bare tetragonal SrTiO3(001), SrO-ended, ordered monolayer of the amine C8H19N (R-NH2 → RNH2*, R = octyl), surface density 4.95 molecules per nm², 3 in each cell
functional: rev-vdW-DF2
remark: this kind of calculation missed its lab check
coating thickness t (highest atom of the surface before coating to highest atom of the monolayer, H ignored): 10.9 angstrom

rutile SnO2, clean (110) surface, ordered monolayer of the carboxylic acid C9H18O2 (R-COOH → RCOO* + H*, R = octyl, H* on a surface anion), surface density 2.33 molecules per nm², 1 in each cell
functional: rev-vdW-DF2
remark: this kind of calculation missed its lab check; sensitive to the slab's thickness
coating thickness t (highest atom of the surface before coating to highest atom of the monolayer, H ignored): 6.3 angstrom

Pt(111) (clean surface), ordered monolayer of the carboxylic acid C3H6O2 (R-COOH → RCOO* + ½ H2, R = ethyl), surface density 5 molecules per nm², 1 in each cell
functional: rev-vdW-DF2
remark: this kind of calculation missed its lab check
coating thickness t (highest atom of the surface before coating to highest atom of the monolayer, H ignored): 4.3 angstrom

Co(0001) (clean surface), ordered monolayer of the phosphonic acid C10H6F17O3P (R-PO(OH)2 → RPO3* + H2, R = 1H,1H,2H,2H-perfluorodecyl), surface density 3.17 molecules per nm², 1 in each cell
functional: rev-vdW-DF2
remark: this kind of calculation missed its lab check
coating thickness t (highest atom of the surface before coating to highest atom of the monolayer, H ignored): 13.5 angstrom

pristine (001) facet of monoclinic-phase ZrO2, ordered monolayer of the amine C6H7N (R-NH2 → RNH2*, R = phenyl), surface density 2.48 molecules per nm², 2 in each cell
functional: rev-vdW-DF2
remark: this kind of calculation missed its lab check; includes a rearrangement of the surface
coating thickness t (highest atom of the surface before coating to highest atom of the monolayer, H ignored): 4.3 angstrom

clean RuO2(110) surface, ordered monolayer of the sulfonic acid C8H18O3S (R-SO3H → RSO3* + H*, R = octyl, H* on a surface anion), surface density 2.55 molecules per nm², 1 in each cell
functional: rev-vdW-DF2
remark: this kind of calculation missed its lab check; r2SCAN+rVV10's magnetism here may be an artefact; without spin, though the layer may be magnetic
coating thickness t (highest atom of the surface before coating to highest atom of the monolayer, H ignored): 6.4 angstrom